{"compound": "Ba1 Cu2 P2", "space_group": "I4/mmm", "method": "DFT-PBEsol", "density [g/cm³]": 5.88, "states at Fermi level [per eV per atom]": 0.49}
{"compound": "Heusler Ru2MnSi", "space_group": "Fm-3m", "method": "DFT-r2SCAN", "theoretical band gap [eV]": 0.00}